Calculated properties

A neutral Nb interstitial in Nb4InSiC2 (space group P-6m2, No. 187) (32-atom cell, chemical potentials of the pure elements) was studied in r²SCAN+SOC (remark: doubtful: it includes the strain energy of another functional's geometry), where its formation energy equals 1.57 eV.

O at the F position in Rb2NaTiF6 (space group Fm-3m, No. 225) (1/24 substitution) was studied in r²SCAN (remark: doubtful: the cells may differ in a second way, such as a distortion that only some of them made, so their differences needn't come from the stated change), where its near-Fermi-level density of states (DOS, window half-width ≈ 0.4 eV) equals 0.127 states/eV per atom.

Within optB86b-vdW, an isolated sheet of Ni5GaSe2 (space group I4/mmm, No. 139) (1L) is found to have a theoretical bandgap energy of 0.00 eV.

A slab model of the (010) surface of MgCdS2 (roughly 13 Å in thickness, outermost Mg sites occupied by Sn) was studied in HISS, where its theoretical bandgap energy equals 1.41 eV.

Mn at the Ge position in GeAs2Te4 (space group R-3m, No. 166) (1/4 substitution) was studied in HSE, where its theoretical maximum gap around the Fermi energy equals 0.655 eV, its theoretical electronic gap between occupied and empty levels equals 0.655 eV, its total magnetic moment per cell equals 5 μ_B and its highest spin moment of any atom equals 4.553 μ_B.

PtNiCu2Al6 (space group Cm) was studied in HSE, where its near-Fermi-level density of states (DOS, window half-width ≈ 0.2 eV) equals 0.159 states/eV per atom.

Within r²SCAN, Mo substituting for W in HfWRuC (space group P-6m2) (1 in 8) is found to have a unit-cell edge length a of 3.055 Å, a lattice constant c of 13.64 Å, an average of the 3 shortest interatomic distances from the doping site of 2.127 Å and a per-atom volume change ΔV/V0 of 0.010 %.

Within r²SCAN+SOC, Pt at the Pd position in SrPdSi (space group P2_13, No. 198) (1/16 substitution) (remark: doubtful: it includes the strain energy of another functional's geometry) is found to have a substitution energy E_sub of -0.81 eV.

a Ti6Ni2N(100) slab (space group C2/m, No. 12) (20.1 Å thick film) was studied in DFT-LDA (remark: doubtful: it includes the strain energy of another functional's geometry), where its surface energy per unit area equals 2.77 J/m^2.

Within HSE, RbFeS2O8 (space group P-3, No. 147) (remark: not the ground state) is found to have a unit-cell edge length a of 4.905 Å and a lattice constant c of 8.513 Å.

a CrFe3Sb4(10-10) slab (space group P-3m1, No. 164) (3.4 Å thick film) was studied in HSE, where its near-Fermi-level density of states (DOS, window half-width ≈ 0.2 eV) equals 0.211 states/eV per atom, its near-EF spin polarization equals -11.81 % and its highest spin moment of any atom equals 4.007 μ_B.

A neutral Si interstitial in Ti8PdSi2Sb4 (space group C2) (30-atom cell, from the pure elements) was studied in HSE (remark: doubtful: it includes the strain energy of another functional's geometry), where its formation energy equals 1.16 eV.

Within PET-OMat-S (machine-learned potential), a neutral Hf vacancy in HfZr2Pd (space group P4/mmm) (32-atom cell, from the pure elements) is found to have a formation energy of 2.67 eV.

Bi substituting for Se (site 1 of 2) in Cu2HgSnSSe3 (space group Cm) (1 in 12) was studied in HSE (remark: doubtful: it includes the strain energy of another functional's geometry), where its substitution energy E_sub equals 1.66 eV.

Within PET-OMAD-S (machine-learned potential), the (10-10) surface of Sr6RhSb2 (space group P-62m) (22.5 Å film) is found to have a surface energy per unit area of 0.41 J/m^2.

Neutral antisite Nb on the Pd sublattice in Zr2NbPd (space group P4/mmm, No. 123) (simulation box of 32 atoms) was studied in HSE, where its near-Fermi-level density of states (DOS, window half-width ≈ 0.4 eV) equals 0.794 states/eV per atom.

Au substituting for Ag in Ag3Te (space group Pm-3m) (1 in 24) was studied in HSE03, where its near-Fermi-level density of states (DOS, window half-width ≈ 0.4 eV) equals 0.198 states/eV per atom.

A neutral Al vacancy defect in Zr6RhAl2 (space group P-62m, No. 189) (27-atom cell, chemical potentials of the pure elements) was studied in vdW-DF (remark: doubtful: it includes the strain energy of another functional's geometry), where its formation energy equals 2.52 eV.

a Pd2Al(100) slab (space group Pnma, No. 62) (10.8 Å thick film) was studied in HSE, where its theoretical bandgap energy equals 0.00 eV.

Mg at the Ga position in SC16 gallium arsenide (1/16 substitution) was studied in GGA-PBEsol, where its theoretical electronic gap between occupied and empty levels equals 0.000 eV.

Within PET-OMat-S+D3(BJ) (machine-learned potential), a Cs2AgAuCl2Br4(100) slab (space group I4/mmm, No. 139) (15.1 Å thick film) is found to have a surface energy per unit area of 0.21 J/m^2.

Cs2MgMnF6 (space group P4/mmm, No. 123) was studied in PBEsol+U, where its net spin moment equals 0.50 μ_B/atom.

Within TASK, W2S3Se (space group Imm2, No. 44) is found to have a theoretical maximum gap around the Fermi energy of 1.101 eV and a theoretical electronic gap between occupied and empty levels of 1.101 eV.

a ZrTaCoSi2(100) slab (space group I-4m2, No. 119) (7.5 Å thick film) was studied in GGA-PBEsol, where its near-Fermi-level density of states (DOS, window half-width ≈ 0.2 eV) equals 0.837 states/eV per atom, its near-EF spin polarization equals -1.66 % and its highest spin moment of any atom equals 0.069 μ_B.